First-principles data

We ran DFT-r2SCAN on tetragonal Na3Mn4N4 (sodium manganese nitride) (No. 123) and found that its net spin moment is 0.0 μB/atom.
When orthorhombic rubidium tin bromide (RbSnBr3) (No. 62) is calculated with r2SCAN+rVV10, the net spin moment is 0.0 μB/atom.
When tetragonal Np2F9 (neptunium fluoride) (No. 89) is calculated with DFT-r2SCAN, the net spin moment is 0.5 μB/atom.
We ran DFT-r2SCAN on orthorhombic NaCuVS3 (sodium copper vanadium sulfide) (No. 62) (remark: the magnetic order is undecided) and found that its net spin moment is 0.2 μB/atom.
We ran r2SCAN+U on CsAlTiO4 (R-3m) and found that its net spin moment is 0.0 μB/atom.
When half-Heusler RhSbU is calculated with DFT-PBE, the net spin moment is 0.7 μB/atom.
We ran DFT-r2SCAN on La2AlMoO6 (P21/c) and found that its net spin moment is 0.3 μB/atom.
We ran r2SCAN+U on LaBi3Fe4O12 (R3) and found that its net spin moment is 0.0 μB/atom.
When tetragonal intermetallic NiIr2 (No. 123) is calculated with DFT-r2SCAN, the net spin moment is 0.2 μB/atom.
When corrugated-layer lithium iron(III) oxide is calculated with DFT-r2SCAN, the net spin moment is 0.0 μB/atom.
When NaB2F7 (P21) is calculated with DFT-PBE, the net spin moment is 0.0 μB/atom.
We ran r2SCAN+U on monoclinic Ag2MnO8SrV2 (No. 15) (remark: the magnetic order is undecided) and found that its net spin moment is 0.4 μB/atom.